## gamma-InSe (R3m), -2% biaxial strain in the (0001) plane
PET-OMat-S+D3(BJ) (machine-learned potential) results
average volume per atom: 28.6 Å3/atom

## InWO<sub>4</sub> (Cmmm, orthorhombic)
MACE-MPA-0 (machine-learned potential) results
remark: doubtful: it relaxed to a cell whose proportions differ from the given one's by over 8%; without LO-TO splitting
maximum zone-center phonon frequency (no LO-TO splitting): 753 cm^-1

## La<sub>5</sub>Ag (P4/mmm, tetragonal), (110) biaxial strain, ε = +1%
HSE12s results
lowest q = 0 optical phonon frequency ν<sub>opt</sub> (minus sign if imaginary): 40.64 cm^-1

## VF<sub>2</sub>Cl<sub>2</sub> (P2/c, monoclinic)
r²SCAN+D3(BJ) results
net magnetization: 0.20 μB per atom

## Sc<sub>2</sub>RuIn (P4/mmm, tetragonal), external pressure of 1 GPa
LDA results
lowest q = 0 optical phonon frequency ν<sub>opt</sub> (minus sign if imaginary): 111.3 cm^-1

## NbMo<sub>4</sub>Si (Amm2, orthorhombic), -1% uniaxial deformation along [001]
r²SCAN+SOC results
density of states within about 0.2 eV of the Fermi energy: 0.780 states/eV per atom
elastic strain energy: 1.115 meV per atom
uniaxial stress (tension positive): -2.297 GPa

## zinc-blende SiGe (F-43m), -1.2% biaxial strain in the (110) plane
TPSSh results
average volume per atom: 20.6 Å3/atom

## rock salt MgSe, strained +1.8% in shear between [110] and [001]
HSE06 results
remark: without LO-TO splitting
maximum zone-center phonon frequency (no LO-TO splitting): 182 cm^-1

## Pb<sub>4</sub>SSe<sub>2</sub>Te (P2/m, monoclinic)
HSE06 results
calculated smallest valence-to-conduction band gap at the same k-point: 0.606 eV

## ordered Si<sub>0.625</sub>Ge<sub>0.375</sub> (P-43m, cubic)
r²SCAN results
ΔE<sub>f</sub>: 0.01 eV per atom

## Na<sub>2</sub>ScO<sub>6</sub>Cl (R-3, rhombohedral)
rVV10 results
ΔE<sub>f</sub>: -1.16 eV per atom

## In<sub>4</sub>NP<sub>3</sub> (Pmm2, orthorhombic)
HSE03+SOC results
average volume per atom: 22.8 Å3/atom

## Ba<sub>4</sub>SeS<sub>2</sub>Te (Pmmm, orthorhombic), +1.5% uniaxial deformation along [001]
r²SCAN results
calculated electronic band gap: 2.20 eV

## Y<sub>4</sub>N<sub>2</sub>Br<sub>3</sub>Cl<sub>3</sub> (Cm, monoclinic)
PET-OMAD-S (machine-learned potential) results
ΔE<sub>f</sub>: -2.13 eV per atom

## MoV<sub>2</sub>TaC<sub>4</sub> (Pmm2, orthorhombic)
PET-OMAD-S (machine-learned potential) results
remark: without LO-TO splitting
maximum zone-center phonon frequency (no LO-TO splitting): 698 cm^-1

## KMgAgTe<sub>2</sub> (I-4m2, tetragonal)
PBEsol results
m<sub>e</sub>*: 0.15 m_e

## Li<sub>2</sub>Ga<sub>2</sub>S<sub>3</sub>Se (C2, monoclinic)
PBEsol results
total (electronic + ionic) dielectric constant: 8.1

## 4H-SiC, external pressure of 5 GPa
GW (G0W0 from HSE06) results
calculated smallest valence-to-conduction band gap at the same k-point: 4.715 eV
experiment: SiC (cubic, F-43m) at ambient pressure: smallest direct gap 6.0 eV (300 K)

## LuGe<sub>2</sub>NbO<sub>8</sub> (I-4, tetragonal)
PET-MAD-S 1.6+D3(BJ) (machine-learned potential) results
remark: without LO-TO splitting
maximum zone-center phonon frequency (no LO-TO splitting): 790 cm^-1

## SrNiSnN (P4/nmm, tetragonal)
SevenNet-0 (machine-learned potential) results
ΔE<sub>f</sub>: -0.29 eV per atom

## AgHg<sub>2</sub>BSe<sub>4</sub> (I-4, tetragonal), (001) biaxial strain, ε = -1.6%
optPBE-vdW results
elastic strain energy: 2.006 meV per atom
mean in-plane stress σ<sub>∥</sub> (positive = tensile): -0.790 GPa

## Ru<sub>5</sub>RhAl<sub>6</sub> (P4/mmm, tetragonal)
r²SCAN results
calculated electronic band gap: 0.00 eV

## Ge<sub>3</sub>Sn<sub>3</sub>Se<sub>2</sub>Te<sub>4</sub> (C2/m, monoclinic)
LDA results
ΔE<sub>f</sub>: -0.18 eV per atom

## PdCu<sub>4</sub> (I4/m, tetragonal), +2.25% uniaxial deformation along [001]
MACE-MPA-0 (machine-learned potential) results
elastic strain energy: 1.464 meV per atom
uniaxial stress (tension positive): 1.684 GPa